Task: estimate the TASK result for a Si vacancy with 2 N in place of 2 C beside it near the interface of SiO2 on the polar faces of 4H-SiC (3.2 Å inside 4H-SiC from interface 1, SiO2/4H-SiC on the (0001) Si face) (remark: one site in one model; shallow levels aren't counted; a broken-symmetry spin state).
Answer: stable charge state at the VBM of 4H-SiC 0.00 e and lowest-formation-energy charge state at the 4H-SiC conduction band minimum -2 e

Q: What does TASK give for interstitial O near the interface of Al2O3 on 4H-SiC(0001) (5.0 Å into the 4H-SiC from interface 2, the C face, (000-1), of 4H-SiC against Al2O3, bonded to 1 C + 2 Si at charge +2, bonded to 3 Si at charge -2) (remark: one site in one model; shallow levels aren't counted; involves a charge that breaks a bond of the interface's own)?
A: The stable charge state at the VBM of 4H-SiC is 0.00 e and the lowest-formation-energy charge state at the 4H-SiC conduction band minimum is -2 e.